Compound  Space group  Case  Functional  Remark  Result
Sc$_{5}$Y$_{3}$O$_{4}$  C2, no. 5  -  PBEsol  -  density of states within about 0.4 eV of the Fermi level 0.743 states/eV per atom; shear modulus (Hill average) 59.93 GPa; Young's modulus (Hill average) 150.9 GPa; highest zone-centre vibration of the computed cell 466.0 cm⁻¹; energy of mixing from Sc2O and Y2O in the I41/amd structure 44.85 meV/atom; Poisson's ratio (Hill average) 0.259
CaAsH  P2$_{1}$/m, no. 11  -  PBEsol+SOC  without LO-TO splitting  highest zone-center phonon frequency 1837 cm-1
CdAg$_{2}$GeSe$_{2}$Te$_{2}$  Fmm2, no. 42  -  MACE-MPA-0 (machine-learned potential)  -  volume 30 Å³/atom
MnO  Cmc21  -  HSE06  -  net magnetic moment 0.0 μB/atom
LaNi2Ga  R-3m  -  MACE-MPA-0 (machine-learned potential)  -  bulk modulus 84 GPa
NiCuY$_{2}$  P4/mmm, no. 123  -  r2SCAN  -  resistivity from phonons at 300 K (in the basal plane) 19.08 μΩ cm; resistivity from phonons at 300 K (along c) 20.33 μΩ cm; electron-phonon coupling constant λ 0.504; electrons' mean free path at 300 K 4.900 nm
ScAgSe2  P3m1  -  HSE06  -  calculated smallest direct gap 2.478 eV
AlAu$_{4}$Mg$_{3}$  P4/mmm, no. 123  -  PBEsol  without LO-TO splitting  highest zone-center phonon frequency 276 cm-1
InSc$_{2}$LaN$_{4}$  P4/mmm, no. 123  -  HSE06  -  calculated band gap 0.0 eV
Al5PBi2Sb2  R3m  -0.8% biaxial strain in the (0001) plane  SCAN  doubtful: the gap is so narrow that the bands may be crossed or inverted  calculated smallest direct gap 0.102 eV
VTaSi$_{4}$  Cm, no. 8  -  HSE06  doubtful: it includes the strain energy of another functional's geometry  formation energy -0.1 eV/atom
SnV$_{2}$Ti  Ama2, no. 40  fixed TiNb$_{2}$Sn cell  r2SCAN  doubtful  net magnetic moment 0.6 μB/atom